orthorhombic Fe3Mn13 in Amm2, (013) surface by r2SCAN meta-GGA -> surface energy per unit area 1.88 J/m²
cubic SnZrCu2 in Fm-3m, (210) surface by r2SCAN meta-GGA -> surface energy per unit area 1.10 J/m²
Co2CuGe2 in Pmma, (013) surface by r2SCAN meta-GGA -> surface energy per unit area 1.54 J/m²
FeCo4 in I4/m, (310) surface by r2SCAN meta-GGA -> surface energy per unit area 2.51 J/m²
tetragonal SrNa2SiS4 in I-42m, (110) surface by r2SCAN meta-GGA -> surface energy per unit area 0.38 J/m²
orthorhombic SnLi4Se4 in Pnma, (011) surface by r2SCAN+rVV10 -> surface energy per unit area 0.39 J/m²
chalcopyrite SnCdSb2, (102) surface by r2SCAN meta-GGA -> surface energy per unit area 0.47 J/m²
orthorhombic CuCrTi4Ge5 in I222, (100) surface by r2SCAN meta-GGA -> surface energy per unit area 1.39 J/m²
cubic Zn2Ca6N in Fm-3m, (111) surface by r2SCAN meta-GGA -> surface energy per unit area 0.61 J/m²
orthorhombic MgSr2P2 in Cmc21, (001) surface by r2SCAN+rVV10 (remark: may be polar) -> surface energy per unit area 0.96 J/m²
orthorhombic GaFe2Y in Pmma, (001) surface by r2SCAN meta-GGA -> surface energy per unit area 0.99 J/m²
bcc Fe in Im-3m, (411) surface by r2SCAN meta-GGA -> surface energy per unit area 2.58 J/m²; vs experiment: Fe (Im-3m): mean surface energy = 2 J/m²
orthorhombic Y2SeS2 in Pnma, (301) surface by r2SCAN meta-GGA -> surface energy per unit area 0.69 J/m²
ZnAs2 in P21/c, (100) surface by r2SCAN+rVV10 -> surface energy per unit area 0.55 J/m²
tetragonal Fe5B3 in I4/mcm, (112) surface by r2SCAN meta-GGA -> surface energy per unit area 2.70 J/m²
cubic ReTa in Pm-3m, (110) surface by r2SCAN meta-GGA -> surface energy per unit area 3.46 J/m²
rhombohedral InPrTe2 in R-3m, (0001) surface by r2SCAN+rVV10 -> surface energy per unit area 0.27 J/m²
Ba2HfTiO6 in P4mm, (102) surface by r2SCAN meta-GGA -> surface energy per unit area 1.31 J/m²
orthorhombic V2TiC2 in Immm, (001) surface by r2SCAN meta-GGA -> surface energy per unit area 3.04 J/m²
monoclinic Nb5Sr4O15 in C2/m, (111) surface by r2SCAN meta-GGA -> surface energy per unit area 1.16 J/m²
gudmundite (FeSbS), (001) surface, no spin by r2SCAN meta-GGA -> surface energy per unit area 1.11 J/m²
monazite-type CrLaO4, (102) surface by r2SCAN meta-GGA -> surface energy per unit area 0.65 J/m²
orthorhombic Ti6Ge5 in Ibam, (011) surface by r2SCAN meta-GGA -> surface energy per unit area 1.69 J/m²
tetragonal CrV8 in I4/mmm, (310) surface by r2SCAN meta-GGA -> surface energy per unit area 2.61 J/m²